Relaxed structures from a DFT study of CH3 adsorbed on Rh(111) precovered with 1.3 hfac per nm²

They can include metastable forms and reference structures, such as a clean host or a free molecule. Learned potentials proposed many of the starting structures, and made any amorphous part.

A slab (C11F12H5O4Rh100), relaxed in rev-vdW-DF2 with the first 50 atoms held:
132
Lattice="13.4753 0 0 -6.7377 11.67 0 0 0 25" pbc="T T F"
Rh 0 1.556 6
Rh 2.695 1.556 6
Rh 5.39 1.556 6
Rh 8.085 1.556 6
Rh 10.78 1.556 6
Rh -1.347 3.89 6
Rh 1.348 3.89 6
Rh 4.043 3.89 6
Rh 6.738 3.89 6
Rh 9.433 3.89 6
Rh -2.695 6.224 6
Rh 0 6.224 6
Rh 2.695 6.224 6
Rh 5.39 6.224 6
Rh 8.085 6.224 6
Rh -4.043 8.558 6
Rh -1.347 8.558 6
Rh 1.348 8.558 6
Rh 4.043 8.558 6
Rh 6.738 8.558 6
Rh -5.39 10.892 6
Rh -2.695 10.892 6
Rh 0 10.892 6
Rh 2.695 10.892 6
Rh 5.39 10.892 6
Rh 1.348 0.778 8.2
Rh 4.043 0.778 8.2
Rh 6.738 0.778 8.2
Rh 9.433 0.778 8.2
Rh 12.128 0.778 8.2
Rh 0 3.112 8.2
Rh 2.695 3.112 8.2
Rh 5.39 3.112 8.2
Rh 8.085 3.112 8.2
Rh 10.78 3.112 8.2
Rh -1.347 5.446 8.2
Rh 1.348 5.446 8.2
Rh 4.043 5.446 8.2
Rh 6.738 5.446 8.2
Rh 9.433 5.446 8.2
Rh -2.695 7.78 8.2
Rh 0 7.78 8.2
Rh 2.695 7.78 8.2
Rh 5.39 7.78 8.2
Rh 8.085 7.78 8.2
Rh -4.043 10.114 8.2
Rh -1.347 10.114 8.2
Rh 1.348 10.114 8.2
Rh 4.043 10.114 8.2
Rh 6.738 10.114 8.2
Rh 8.083 4.674 10.34
Rh 1.341 11.664 10.347
Rh 0.012 0 10.353
Rh 5.39 0.004 10.365
Rh 10.778 0.001 10.354
Rh -1.35 2.341 10.372
Rh 1.364 2.326 10.357
Rh 4.056 2.345 10.425
Rh 9.404 2.315 10.393
Rh 6.732 2.352 10.379
Rh 0.005 4.668 10.353
Rh 2.704 4.662 10.37
Rh 5.379 4.672 10.358
Rh 10.779 4.665 10.35
Rh -1.352 7.016 10.379
Rh 1.349 6.989 10.396
Rh 4.02 6.988 10.37
Rh 6.732 7.005 10.351
Rh 9.413 6.986 10.413
Rh -5.383 9.334 10.357
Rh -2.697 9.337 10.376
Rh -0.017 9.323 10.368
Rh 2.686 9.33 10.355
Rh 5.386 9.331 10.353
Rh -4.01 11.658 10.395
Rh -0.005 1.541 12.52
Rh 2.691 1.544 12.531
Rh 10.781 1.548 12.524
Rh 5.399 1.617 12.546
Rh 1.343 3.848 12.506
Rh 6.796 3.906 12.516
Rh 9.451 3.868 12.507
Rh 5.386 6.283 12.547
Rh -4.08 8.548 12.524
Rh 1.362 8.572 12.516
Rh 4.049 8.58 12.521
Rh 6.736 8.595 12.518
Rh -5.396 10.901 12.533
Rh 0.05 10.87 12.547
Rh 2.728 10.89 12.518
Rh 5.398 10.897 12.523
Rh 8.079 1.546 12.596
Rh -1.341 3.869 12.561
Rh -2.702 6.213 12.558
Rh 0.008 6.218 12.55
Rh 2.692 6.238 12.587
Rh 8.077 6.209 12.599
Rh -1.341 8.577 12.567
Rh 4.039 3.91 12.743
Rh -2.678 10.892 12.768
C -1.336 5.471 14.198
O 6.651 1.279 14.258
O 7.097 5.124 14.252
C 5.808 5.62 14.464
C -0.277 11.582 14.467
O 2.741 5.776 14.57
H -2.22 6.013 14.631
H -0.436 5.997 14.619
O -1.626 8.83 14.567
H -1.338 4.448 14.654
C 4.836 4.495 14.66
C -1.73 11.278 14.676
C 3.412 4.652 14.759
C -2.284 9.959 14.77
H 5.267 3.609 15.144
H 4.449 0.404 15.18
F 1.353 3.57 15.348
F 6.818 7.587 15.39
F -4.21 8.677 15.358
F 1.941 11.544 15.384
C 5.834 6.674 15.584
C 0.673 11.097 15.577
F 3.192 2.432 15.696
C 2.666 3.683 15.688
F 4.674 7.345 15.707
C -3.491 9.775 15.7
F 0.725 9.756 15.684
F -4.33 10.837 15.708
F 6.084 6.069 16.776
F 0.261 11.586 16.777
F 2.709 4.147 16.955
F -3.056 9.589 16.968

A slab (C11F12H5O4Rh100), relaxed in rev-vdW-DF2 with the first 50 atoms held:
132
Lattice="13.4753 0 0 -6.7377 11.67 0 0 0 25" pbc="T T F"
Rh 0 1.556 6
Rh 2.695 1.556 6
Rh 5.39 1.556 6
Rh 8.085 1.556 6
Rh 10.78 1.556 6
Rh -1.347 3.89 6
Rh 1.348 3.89 6
Rh 4.043 3.89 6
Rh 6.738 3.89 6
Rh 9.433 3.89 6
Rh -2.695 6.224 6
Rh 0 6.224 6
Rh 2.695 6.224 6
Rh 5.39 6.224 6
Rh 8.085 6.224 6
Rh -4.043 8.558 6
Rh -1.347 8.558 6
Rh 1.348 8.558 6
Rh 4.043 8.558 6
Rh 6.738 8.558 6
Rh -5.39 10.892 6
Rh -2.695 10.892 6
Rh 0 10.892 6
Rh 2.695 10.892 6
Rh 5.39 10.892 6
Rh 1.348 0.778 8.2
Rh 4.043 0.778 8.2
Rh 6.738 0.778 8.2
Rh 9.433 0.778 8.2
Rh 12.128 0.778 8.2
Rh 0 3.112 8.2
Rh 2.695 3.112 8.2
Rh 5.39 3.112 8.2
Rh 8.085 3.112 8.2
Rh 10.78 3.112 8.2
Rh -1.347 5.446 8.2
Rh 1.348 5.446 8.2
Rh 4.043 5.446 8.2
Rh 6.738 5.446 8.2
Rh 9.433 5.446 8.2
Rh -2.695 7.78 8.2
Rh 0 7.78 8.2
Rh 2.695 7.78 8.2
Rh 5.39 7.78 8.2
Rh 8.085 7.78 8.2
Rh -4.043 10.114 8.2
Rh -1.347 10.114 8.2
Rh 1.348 10.114 8.2
Rh 4.043 10.114 8.2
Rh 6.738 10.114 8.2
Rh 1.349 2.328 10.345
Rh 2.696 4.671 10.347
Rh -2.699 9.331 10.345
Rh -1.334 2.317 10.388
Rh 4.016 2.317 10.397
Rh 6.737 2.333 10.351
Rh 9.438 2.338 10.388
Rh -0.007 4.669 10.35
Rh 5.396 4.672 10.352
Rh 8.087 4.672 10.371
Rh 10.76 4.655 10.368
Rh -1.352 7 10.354
Rh 1.342 7.013 10.356
Rh 4.055 7.01 10.357
Rh 6.763 7 10.424
Rh 9.431 6.995 10.363
Rh -0.029 9.334 10.408
Rh 2.693 9.34 10.353
Rh 5.401 9.337 10.377
Rh 8.079 9.31 10.4
Rh -4.043 11.661 10.357
Rh -1.342 11.665 10.365
Rh 1.347 11.667 10.367
Rh 4.061 11.653 10.393
Rh 6.737 11.657 10.363
Rh 8.076 1.549 12.521
Rh 5.382 1.567 12.519
Rh 10.788 1.555 12.523
Rh -1.341 3.91 12.516
Rh 1.358 3.948 12.509
Rh 4.036 3.911 12.521
Rh 6.705 3.878 12.515
Rh -2.654 6.204 12.549
Rh 0.024 6.228 12.515
Rh 2.702 6.236 12.521
Rh 5.369 6.214 12.527
Rh -4.026 8.627 12.537
Rh 1.338 8.558 12.519
Rh 4.008 8.551 12.518
Rh -2.672 10.937 12.507
Rh 2.688 10.898 12.525
Rh 0.001 1.643 12.55
Rh 2.669 1.588 12.599
Rh 9.437 3.877 12.584
Rh -1.372 8.563 12.592
Rh 6.74 8.564 12.575
Rh -5.365 10.9 12.552
Rh 8.103 6.211 12.744
Rh 0.009 10.91 12.65
Rh 5.397 10.91 12.767
O 1.241 1.308 14.246
O -2.795 8.283 14.249
C -3.003 6.92 14.467
C -5.694 11.611 14.474
O 9.144 4.174 14.569
O 6.442 8.866 14.565
C 9.015 6.62 14.664
C -0.017 10.833 14.734
C 6.326 11.312 14.68
C 8.468 5.296 14.756
C 5.77 9.99 14.758
H 6.678 0.198 15.106
H 8.437 7.425 15.136
H -0.902 10.271 15.064
H 0.903 10.34 15.081
H 12.502 0.441 15.179
F 6.539 3.985 15.304
F 3.818 8.711 15.311
F -3.451 11.44 15.327
F -0.79 6.9 15.392
C -2.055 6.44 15.583
C -4.754 11.164 15.607
F -1.99 5.1 15.69
C 7.244 5.095 15.664
F 6.393 6.141 15.658
C 4.555 9.794 15.677
F 3.724 10.864 15.701
F -4.844 9.85 15.88
F 1.678 0.167 16.745
F -2.475 6.927 16.78
F 7.657 4.904 16.937
F 4.978 9.578 16.942

A slab (C11F12H5O4Rh100), relaxed in rev-vdW-DF2 with the first 50 atoms held:
132
Lattice="13.4753 0 0 -6.7377 11.67 0 0 0 25" pbc="T T F"
Rh 0 1.556 6
Rh 2.695 1.556 6
Rh 5.39 1.556 6
Rh 8.085 1.556 6
Rh 10.78 1.556 6
Rh -1.347 3.89 6
Rh 1.348 3.89 6
Rh 4.043 3.89 6
Rh 6.738 3.89 6
Rh 9.433 3.89 6
Rh -2.695 6.224 6
Rh 0 6.224 6
Rh 2.695 6.224 6
Rh 5.39 6.224 6
Rh 8.085 6.224 6
Rh -4.043 8.558 6
Rh -1.347 8.558 6
Rh 1.348 8.558 6
Rh 4.043 8.558 6
Rh 6.738 8.558 6
Rh -5.39 10.892 6
Rh -2.695 10.892 6
Rh 0 10.892 6
Rh 2.695 10.892 6
Rh 5.39 10.892 6
Rh 1.348 0.778 8.2
Rh 4.043 0.778 8.2
Rh 6.738 0.778 8.2
Rh 9.433 0.778 8.2
Rh 12.128 0.778 8.2
Rh 0 3.112 8.2
Rh 2.695 3.112 8.2
Rh 5.39 3.112 8.2
Rh 8.085 3.112 8.2
Rh 10.78 3.112 8.2
Rh -1.347 5.446 8.2
Rh 1.348 5.446 8.2
Rh 4.043 5.446 8.2
Rh 6.738 5.446 8.2
Rh 9.433 5.446 8.2
Rh -2.695 7.78 8.2
Rh 0 7.78 8.2
Rh 2.695 7.78 8.2
Rh 5.39 7.78 8.2
Rh 8.085 7.78 8.2
Rh -4.043 10.114 8.2
Rh -1.347 10.114 8.2
Rh 1.348 10.114 8.2
Rh 4.043 10.114 8.2
Rh 6.738 10.114 8.2
Rh 8.083 4.659 10.348
Rh 6.738 6.997 10.347
Rh -2.697 9.338 10.347
Rh 8.079 9.334 10.348
Rh 6.731 11.667 10.35
Rh 2.694 0.008 10.355
Rh 5.396 0.02 10.384
Rh -1.348 2.34 10.361
Rh 1.321 2.322 10.397
Rh 4.041 2.339 10.373
Rh 6.729 2.318 10.374
Rh 9.447 2.317 10.387
Rh 2.72 4.65 10.388
Rh 0.007 4.672 10.354
Rh 5.388 4.662 10.359
Rh 10.777 4.67 10.355
Rh -1.353 7.002 10.355
Rh 1.352 6.995 10.374
Rh 4.054 7 10.413
Rh 9.412 6.981 10.414
Rh 0.003 9.341 10.351
Rh 2.697 9.338 10.37
Rh 5.369 9.326 10.37
Rh 1.37 11.655 10.392
Rh 4.041 11.664 10.36
Rh 2.662 1.548 12.518
Rh 8.094 1.561 12.522
Rh -1.334 3.934 12.547
Rh 1.366 3.896 12.524
Rh 6.773 3.875 12.544
Rh 9.422 3.895 12.51
Rh 2.687 6.218 12.521
Rh 5.404 6.293 12.547
Rh -4.039 8.58 12.523
Rh -1.357 8.598 12.513
Rh 1.313 8.558 12.514
Rh 6.759 8.605 12.507
Rh -5.365 10.894 12.513
Rh -2.699 10.885 12.521
Rh -0.006 10.888 12.523
Rh 5.42 10.88 12.543
Rh 5.389 1.55 12.59
Rh -0.027 1.569 12.597
Rh 10.779 1.636 12.552
Rh 0.009 6.245 12.564
Rh 8.067 6.239 12.602
Rh -2.721 6.25 12.568
Rh 4.032 8.572 12.58
Rh 4.059 3.904 12.755
Rh 2.702 10.907 12.755
C -1.336 5.451 14.203
O 12.026 1.272 14.255
O 6.658 5.949 14.25
C 6.453 4.582 14.462
C 5.077 11.575 14.464
O 5.053 1.853 14.577
H -2.243 5.977 14.61
H -0.451 5.979 14.647
O 3.68 8.841 14.57
C 4.995 4.303 14.668
H -1.344 4.428 14.662
C 3.62 11.292 14.672
C 4.414 2.994 14.764
C 3.041 9.981 14.765
H 9.808 0.431 15.169
H 4.45 5.117 15.161
F 2.442 1.77 15.346
F 1.075 8.738 15.35
F 8.672 4.529 15.382
F -6.173 11.453 15.357
C 7.398 4.083 15.569
C 6.017 11.072 15.573
F 7.452 2.739 15.658
C 3.193 2.844 15.685
F 2.382 3.933 15.679
F 6.008 9.732 15.706
C 1.82 9.827 15.686
F 1.003 10.904 15.676
F 6.992 4.554 16.775
F 5.643 11.603 16.767
F 3.61 2.659 16.958
F 2.238 9.642 16.958

A slab (C11F12H5O4Rh100), relaxed in rev-vdW-DF2 with the first 50 atoms held:
132
Lattice="13.4753 0 0 -6.7377 11.67 0 0 0 25" pbc="T T F"
Rh 0 1.556 6
Rh 2.695 1.556 6
Rh 5.39 1.556 6
Rh 8.085 1.556 6
Rh 10.78 1.556 6
Rh -1.347 3.89 6
Rh 1.348 3.89 6
Rh 4.043 3.89 6
Rh 6.738 3.89 6
Rh 9.433 3.89 6
Rh -2.695 6.224 6
Rh 0 6.224 6
Rh 2.695 6.224 6
Rh 5.39 6.224 6
Rh 8.085 6.224 6
Rh -4.043 8.558 6
Rh -1.347 8.558 6
Rh 1.348 8.558 6
Rh 4.043 8.558 6
Rh 6.738 8.558 6
Rh -5.39 10.892 6
Rh -2.695 10.892 6
Rh 0 10.892 6
Rh 2.695 10.892 6
Rh 5.39 10.892 6
Rh 1.348 0.778 8.2
Rh 4.043 0.778 8.2
Rh 6.738 0.778 8.2
Rh 9.433 0.778 8.2
Rh 12.128 0.778 8.2
Rh 0 3.112 8.2
Rh 2.695 3.112 8.2
Rh 5.39 3.112 8.2
Rh 8.085 3.112 8.2
Rh 10.78 3.112 8.2
Rh -1.347 5.446 8.2
Rh 1.348 5.446 8.2
Rh 4.043 5.446 8.2
Rh 6.738 5.446 8.2
Rh 9.433 5.446 8.2
Rh -2.695 7.78 8.2
Rh 0 7.78 8.2
Rh 2.695 7.78 8.2
Rh 5.39 7.78 8.2
Rh 8.085 7.78 8.2
Rh -4.043 10.114 8.2
Rh -1.347 10.114 8.2
Rh 1.348 10.114 8.2
Rh 4.043 10.114 8.2
Rh 6.738 10.114 8.2
Rh 0 4.675 10.337
Rh 5.393 4.669 10.349
Rh 6.73 11.663 10.348
Rh 10.78 0.003 10.364
Rh 1.32 2.318 10.397
Rh 4.04 2.333 10.356
Rh 6.754 2.326 10.357
Rh 9.444 2.345 10.426
Rh -1.352 2.352 10.377
Rh 2.694 4.676 10.362
Rh 8.094 4.662 10.37
Rh 10.771 4.672 10.358
Rh -1.352 7.005 10.354
Rh 1.33 6.99 10.409
Rh 4.032 7.012 10.394
Rh 6.741 6.991 10.386
Rh 9.412 6.988 10.37
Rh -2.697 9.329 10.353
Rh 0.009 9.331 10.362
Rh 2.694 9.334 10.377
Rh 5.369 9.319 10.374
Rh 8.077 9.33 10.356
Rh -4.046 11.666 10.353
Rh -1.334 11.665 10.354
Rh 1.381 11.658 10.396
Rh 2.698 1.54 12.523
Rh 5.386 1.54 12.52
Rh 8.078 1.549 12.532
Rh 10.791 1.622 12.543
Rh -1.286 3.905 12.514
Rh 1.381 3.867 12.508
Rh 4.051 3.868 12.515
Rh 6.711 3.862 12.512
Rh 5.389 6.211 12.509
Rh -2.701 6.282 12.548
Rh 1.317 8.547 12.528
Rh -4.037 8.577 12.521
Rh -1.349 8.594 12.519
Rh 6.751 8.569 12.519
Rh -5.358 10.887 12.519
Rh -2.685 10.898 12.523
Rh -0.004 10.9 12.533
Rh 5.439 10.869 12.549
Rh -0.005 1.545 12.596
Rh -0.013 6.212 12.588
Rh 2.701 6.179 12.62
Rh 8.078 6.236 12.591
Rh 4.047 8.551 12.586
Rh 9.427 3.912 12.744
Rh 2.714 10.9 12.76
O -0.98 5.119 14.248
O 12.058 1.293 14.252
C -2.27 5.616 14.463
C 5.118 11.597 14.464
O 8.147 5.788 14.572
O 3.753 8.867 14.577
C 10.231 4.494 14.66
C 2.703 5.761 14.667
C 3.662 11.312 14.667
C 8.808 4.66 14.762
C 3.096 9.999 14.765
H 3.43 4.976 14.932
H 1.695 5.464 14.997
H 10.659 3.605 15.142
H 2.999 6.723 15.108
H 9.846 0.448 15.162
F 6.745 3.584 15.343
F 1.144 8.746 15.336
F -1.247 7.576 15.388
F -6.142 11.547 15.384
C -2.235 6.668 15.585
C 6.062 11.108 15.578
F 8.58 2.441 15.697
C 8.053 3.694 15.688
F -3.391 7.345 15.714
C 1.883 9.829 15.69
F 6.106 9.768 15.689
F 1.063 10.905 15.701
F -1.982 6.06 16.774
F 5.651 11.605 16.775
F 8.095 4.158 16.954
F 2.307 9.625 16.957
